{"compound": "bare Cu(111) versus methylated amorphous SiO2 (a model of SiOCH), with 2.8 Si-CH3 and 1.4 OH per nm²", "system": "initial uptake of dicarbonyl(cyclopentadienyl)cobalt with no inhibitor, precursor gas at 10 Pa", "method": "transition-state theory on optB88-vdW//r2SCAN+rVV10 (no better than guessing on published processes)", "remark": "r2SCAN+rVV10 missed its lab check on sticking probabilities; first steps on ideal surfaces, not a film's selectivity; one patch of a glass that a learned potential made; the limits are for a further step that takes 1 s or no time; the slab may have a lower form; this approach missed its lab check on selectivity; uptake on Cu(111) may be too high", "lower limit of log10 of the uptake-rate ratio Cu(111)/SiOCH at 150 °C": 10.1, "lower limit of log10 of the uptake-rate ratio Cu(111)/SiOCH at 350 °C": 3.9, "upper limit of log10(R_Cu(111)/R_SiOCH) for uptake at 150 °C": 15.0, "upper limit of log10(R_Cu(111)/R_SiOCH) for uptake at 350 °C": 11.0}